{"compound": "rock-salt ZnO", "system": "+2% biaxial strain in the (111) plane, other dimensions held", "method": "PBE0@PBE", "theoretical smallest valence-to-conduction band gap at the same k-point [eV]": 3.626, "observed": "unstrained ZnO (P63mc): band gap 3.2 eV (300 K)"}